Simulation summary

Calculations on the Li_Pd defect in kotulskite (palladium monotelluride) (on 1 of 16 sublattice sites) with r2SCAN yield a lattice constant a of 4.186 Å, a lattice constant c of 5.738 Å, a mean distance from the doped site to its 8 nearest neighbours of 2.851 Å and a change in volume per atom of 0.227 %.
With r2SCAN+D3(BJ), we obtain for Hf3PtSe8 [P-3m1] a lattice constant a of 3.738 Å and a lattice constant c of 24.11 Å.
With r2SCAN, we obtain for Ti2V3Cu [R-3m] a lattice constant a of 4.843 Å, a lattice constant c of 12.70 Å, a density of 6.028 g/cm³, a mean distance to the nearest neighbour of 2.579 Å and a mean distance from Ti to its 16 nearest neighbours of 2.940 Å.
Calculations on the Si_Ge defect (9-fold site) in LaRh6Ge4 [P-6m2] (12.5% Si doping) with r2SCAN yield a lattice constant a of 7.152 Å, a lattice constant c of 3.874 Å, a mean distance from the doped site to its 9 nearest neighbours of 2.480 Å and a change in volume per atom of -0.889 %.
With PBEsol, we obtain for TiAu2Ga [P4/mmm] a lattice constant a of 3.046 Å and a lattice constant c of 7.127 Å.
With r2SCAN, we obtain for Bi2O3 [Pbcn] a lattice constant a of 12.10 Å, a lattice constant b of 5.282 Å and a lattice constant c of 5.512 Å.
Calculations on the Pb_In defect in Ag6InAl [R-3] (on 1 of 4 sublattice sites) with r2SCAN yield a lattice constant a of 7.746 Å, a lattice constant c of 8.520 Å, a mean distance from the doped site to its 12 nearest neighbours of 3.049 Å and a change in volume per atom of 1.070 %.
Calculations on the Au_Zn defect (next to 4 Te) in Zn5SSe2Te2 [I-4m2] (on 1 of 15 sublattice sites) with r2SCAN yield a lattice constant a of 4.084 Å, a lattice constant c of 29.21 Å, a mean distance from the doped site to its 4 nearest neighbours of 2.684 Å and a change in volume per atom of 0.398 %.